Calculated properties

Neutral interstitial chlorine (Cl_i) in ClHSc (R-3m, no. 166) (24-site supercell, all Δμ = 0 relative to the elemental phases) was studied in HSE06+D3(BJ) (remark: doubtful: it includes the strain energy of another functional's geometry), where its ΔEf equals 1.46 eV. Within PET-OMat-S (machine-learned potential), a neutral Nb vacancy (4-fold site) in Nb4SiC2 (Cmcm) (42-atom cell, from the pure elements) is found to have a ΔEf of 4.14 eV. A neutral tin antisite on the gold site (SnAu) (site 2 of 3) in Au5SnY6 (Cmmm, no. 65) (36-site supercell, all Δμ = 0 relative to the elemental phases) was studied in r²SCAN (remark: doubtful), where its ΔEf equals 0.54 eV. A neutral platinum antisite on the silicon site (PtSi) (site 3 of 3) in Ir3PtSi4Y2 (P-4m2, no. 115) (30-site supercell, all Δμ = 0 relative to the elemental phases) was studied in r²SCAN, where its ΔEf equals 2.05 eV. Within GGA-PBEsol, a neutral platinum antisite on the silicon site (PtSi) in Pt5ScSi (P4/mmm, no. 123) (28-site supercell, all Δμ = 0 relative to the elemental phases) is found to have a ΔEf of 4.30 eV. Neutral interstitial carbon (C_i) in C4TaTi4 (I4/m, no. 87) (36-site supercell, all Δμ = 0 relative to the elemental phases) was studied in r²SCAN+SOC (remark: doubtful: it includes the strain energy of another functional's geometry), where its ΔEf equals -2.55 eV. Within GGA-PBEsol, a neutral bismuth vacancy (VBi) (site 1 of 2) in Bi2CsMg2Rb (P4mm, no. 99) (24-site supercell, all Δμ = 0 relative to the elemental phases) (remark: doubtful) is found to have a ΔEf of 2.85 eV. A neutral cadmium antisite on the mercury site (CdHg) in Cd5HgS3Se3 (P3m1, no. 156) (48-site supercell, all Δμ = 0 relative to the elemental phases) was studied in r²SCAN, where its ΔEf equals -1.05 eV. Within r²SCAN, a neutral zinc antisite on the zirconium site (ZnZr) in GaZnZr4 (P4/mcc, no. 124) (24-site supercell, all Δμ = 0 relative to the elemental phases) is found to have a ΔEf of 0.89 eV. Within GGA-PBEsol, a neutral Ca vacancy in Ca2Pd2Cu4P5 (I4/mmm) (26-atom cell, from the pure elements) is found to have a ΔEf of 3.20 eV. Within DFT-LDA, a neutral magnesium vacancy (VMg) (4-fold site) in Mg2O4Pd (Imma, no. 74) (56-site supercell, all Δμ = 0 relative to the elemental phases) (remark: doubtful: it includes the strain energy of another functional's geometry) is found to have a ΔEf of 8.35 eV. Within DFT-LDA, a neutral Ge vacancy (site 2 of 3) in ZrNi6Ge6 (P-31m) (39-atom cell, from the pure elements) (remark: doubtful: it includes the strain energy of another functional's geometry) is found to have a ΔEf of 1.92 eV.